Q: What does ωB97M-V/SMD//B3LYP-D4 with 12 explicit outer waters give for aqueous [Cu(C8H4O4)(H2O)4] (square pyramidal, doublet, ligand bound by 1 carboxyl O; ligand, in any protonation state: phthalate)?
A: The total IAO charge on the outer water molecules is 0.05 e.

Task: estimate the ωB97M-V/SMD//B3LYP-D4 with 12 explicit outer waters result for [MoO(HPO₄)(H₂O)₄] in aqueous solution (octahedral, singlet, ligand bound by 1 phosphoryl O, protonated at phosphoryl O; ligand, in any protonation state: phosphate).
Answer: total IAO charge on the outer water molecules 0.10 e

Task: estimate the ωB97M-V/SMD//B3LYP-D4 with 12 explicit outer waters result for Co(C₃H₃O₄)(H₂O)₅²⁺ (aq) (octahedral, singlet, ligand bound by 1 carboxyl O, protonated at carboxyl O; ligand, in any protonation state: malonate) (remark: a structure keeps a stray imaginary mode).
Answer: total IAO charge on the outer water molecules 0.78 e

Q: What does ωB97M-V/SMD//B3LYP-D4 with 12 explicit outer waters give for [Cu(C₃H₄N₂)₂(OH)(H₂O)₂]⁺ dissolved in water (square pyramidal, doublet, ligand bound by 2 ring N, protonated at ring N ×2; ligand, in any protonation state: imidazole)?
A: The total IAO charge on the outer water molecules is 0.05 e.

Q: What does ωB97M-V/SMD//B3LYP-D4 with 12 explicit outer waters give for aqueous [Ta(C9H6NO)(OH)4] (octahedral, singlet, ligand bound by 1 phenolic O and 1 ring N; ligand, in any protonation state: 8-hydroxyquinolinate)?
A: The total IAO charge on the outer water molecules is 0.03 e.

Q: What does ωB97M-V/SMD//B3LYP-D4 with 12 explicit outer waters give for [Hg(C₂O₄)₂(H₂O)₃]²⁻ in aqueous solution (octahedral, singlet, ligand bound by 3 carboxyl O; ligand, in any protonation state: oxalate)?
A: The total IAO charge on the outer water molecules is -0.25 e.

Q: What does ωB97M-V/SMD//B3LYP-D4 with 12 explicit outer waters give for aqueous [Co(C2HO4)(H2O)5]²⁺ (octahedral, singlet, ligand bound by 1 carboxyl O, protonated at carboxyl O; ligand, in any protonation state: oxalate) (remark: a structure keeps a stray imaginary mode)?
A: The total IAO charge on the outer water molecules is 0.86 e.

Q: What does ωB97M-V/SMD//B3LYP-D4 with 12 explicit outer waters give for [Ni(H₂O₂)(O₂)(H₂O)₄]⁺ dissolved in water (octahedral, quartet, ligand bound by 1 O and 1 OH, protonated at O and coordinated O; ligand, in any protonation state: peroxide) (remark: a ligand is largely a radical, so the oxidation state is only formal)?
A: The total IAO charge on the outer water molecules is 0.43 e.

Task: estimate the ωB97M-V/SMD//B3LYP-D4 with 12 explicit outer waters result for Ce(NCS)(H₂O)₇²⁺ (aq) (dodecahedral, doublet, ligand bound by 1 N; ligand, in any protonation state: thiocyanate).
Answer: total IAO charge on the outer water molecules 0.49 e

Q: What does ωB97M-V/SMD//B3LYP-D4 with 12 explicit outer waters give for Ce(C₆H₄NO₂)(H₂O)₇²⁺ (aq) (capped square antiprismatic, doublet, ligand bound by 1 carboxyl O and 1 ring N; ligand, in any protonation state: picolinate)?
A: The total IAO charge on the outer water molecules is 0.52 e.

Q: What does ωB97M-V/SMD//B3LYP-D4 with 12 explicit outer waters give for aqueous [Y(C6H4O7)(H2O)5]⁻ (dodecahedral, singlet, ligand bound by 1 alcohol O and 2 carboxyl O; ligand, in any protonation state: citrate)?
A: The total IAO charge on the outer water molecules is -0.32 e.

Q: What does ωB97M-V/SMD//B3LYP-D4 with 12 explicit outer waters give for [Co(C₇H₃NO₄)(H₂O)₃] in aqueous solution (octahedral, quartet, ligand bound by 2 carboxyl O and 1 ring N; ligand, in any protonation state: dipicolinate)?
A: The total IAO charge on the outer water molecules is -0.04 e.